First-principles data

Formula  Space group  Case  Method  Remark  Result
VCuZn6  P4/mmm  neutral vanadium-on-zinc antisite defect (next to 2 Cu, 2 V and 8 Zn), 32-atom host supercell  r²SCAN  -  electronic density of states near the Fermi level (within about 0.4 eV) 0.417 states/eV per atom
Cs2AgCoI4Cl2  C2/m  -  HSE06  -  average nearest-neighbor distance for chlorine atoms 2.264 Å; average nearest-neighbor distance for iodine atoms 2.652 Å
BaNiRuGe2  I-4m2  (100) surface, 4.0 Å film  r²SCAN  -  surface energy σ 1.2 J m-2
BaRhAl6  P4/mmm  neutral Rh-on-Al antisite (next to 5 Al), 32-atom cell, from the pure elements  PBEsol  doubtful  E_f -0.5 eV
Ca2AgZn4Ge3  P-4m2  neutral vacant germanium site (4-fold site), 30-atom host supercell  PBEsol  doubtful: the cell's symmetry or starting geometry may have kept it from a lower structure  electronic density of states near the Fermi level (within about 0.4 eV) 0.354 states/eV per atom
ordered MgSe0.5Te0.5  P3m1  -  PBEsol  -  modulus of rigidity (Hill average) 12.58 GPa; Young's modulus (Voigt–Reuss–Hill average) 34.24 GPa; elastic constant C11 59.60 GPa; elastic constant C12 34.49 GPa; elastic constant C13 29.86 GPa; elastic constant C33 60.46 GPa
ordered SiSbTe0.5S2.5  P1  -  HSE06+D3(BJ)  -  optical absorption threshold at 10 per micron 2.211 eV; reflectance at 589 nm 35.30 %; optical constant n at 589 nm 3.891; k (589 nm) 0.364; optical constant n at 193 nm 1.463; k (193 nm) 1.721
GdOCl  P4/nmm  (100) surface, 3.9 Å film  r²SCAN  -  electron affinity χ 2.7 eV
NbMoTi2O8  C222  -  r²SCAN  -  enthalpy of formation -2.9 eV atom⁻¹
Mg3Zr2  R-3m  (0001) surface, 12.9 Å film  PBEsol  -  electronic density of states near the Fermi level (within about 0.2 eV) 1.479 states/eV per atom
(0 1 0) ordered Mg0.5Zn0.5Se0.75Te0.25 surface  Cm  8.3 Å thick film  HSE06  -  theoretical VBM–CBM gap 3.2 eV
EuHfS3  Pnma  -  PBEsol  -  volume per atom 22 Å^3/atom
WRuGe2  Fm-3m  (110) surface, 8.6 Å film  HSE06  -  theoretical VBM–CBM gap 0.0 eV
Fe8Si  I4/mmm  -  PBEsol  doubtful  lattice parameter a 7.277 Å; lattice parameter c 3.447 Å; density 8.637 g cm⁻³; average distance from each atom to its closest neighbor 2.343 Å; smallest interatomic separation 2.309 Å
LaTi7Ni4  Imm2  far pair  r²SCAN  -  lattice parameter a 8.153 Å; b 8.154 Å; lattice parameter c 11.47 Å; shortest La–La distance 4.982 Å
Sc3NiZn2  P4/mmm  -  PBEsol  -  elastic constant C33 121.5 GPa; elastic constant C44 59.01 GPa; Voigt-Reuss-Hill Poisson ratio ν_VRH 0.300; longitudinal sound speed in the polycrystalline material 5.349 km/s; polycrystalline transverse sound velocity 2.858 km/s; Debye temperature (elastic) 369.6 K
(1 1 0) TiTaIr2 surface  P4/mmm  8.2 Å thick film  LDA  -  vacuum work function 4.8 eV
(1 0 0) CaNiPN surface  P4/nmm  7.2 Å thick film  HSEsol  -  theoretical VBM–CBM gap 0.0 eV
ordered W0.25Mo0.75SSe  Pmm2  neutral vacant selenium site (next to 2 Mo and 1 W), supercell size: 24 atoms, reference: pure elements  HSE06  doubtful: it includes the strain energy of another functional's geometry  E_f 3.1 eV
Y2CuS2Te2O14  P-1  -  r²SCAN  doubtful  electron effective mass m* 4.50 mₑ
NbSiSe  P4/nmm  arsenic replacing silicon, 1/8 substitution  PET-OMat-S (machine-learned potential)  doubtful: it includes the strain energy of another functional's geometry  ΔE_sub 1.0 eV
ordered In0.5Ga0.5S0.5Te0.5  P-6m2  antimony replacing tellurium, 1/8 substitution  PBEsol+D3(BJ)  doubtful: it includes the strain energy of another functional's geometry  ΔE_sub 0.9 eV
(0 0 1) RbZnI3 surface  C2/m  11.7 Å thick film  HSE06  -  ionization energy 6.6 eV
(0 0 1) Fe2Pd5 surface  C2/c  3.5 Å thick film  PBEsol  -  vacuum work function 4.5 eV
CrRu2  C2/m  -  PBEsol+DMFT  -  largest screened d-shell local moment in the paramagnetic phase 0.487 μB; largest instantaneous d-shell moment m_inst 2.125 μB; mass enhancement m*/m 1.343
Ca5Ag  C2/m  -  PET-MAD-S 1.6 (machine-learned potential)  -  enthalpy of formation -0.1 eV atom⁻¹
Hf2Se  -  (0001) film, about 12 Å thick, with Sn for the outermost Hf  PBEsol  doubtful  vacuum work function 3.4 eV
CdInGaSiAs4  I-4  -  vdW-DF-cx  -  energy of mixing ΔE_mix (reference states: CdIn2SiAs4 and CdGa2SiAs4, both in space group I-42m) -1.673 meV per atom
(1 0 0) Ag7In3 surface  C2/m  21.9 Å thick film  BEEF-vdW  -  electronic density of states near the Fermi level (within about 0.2 eV) 0.313 states/eV per atom
SrYIr4  F-43m  -  AM05  -  electronic density of states near the Fermi level (within about 0.4 eV) 0.802 states/eV per atom
ordered Sc0.375Ga0.625N  I-4m2  -  HLE17  -  electron effective mass m* 0.28 mₑ
Mo3VS4Te4  Pm  chlorine replacing tellurium (site 3 of 4), 1/8 substitution  HSE06+D3(BJ)  -  ΔE_sub -0.1 eV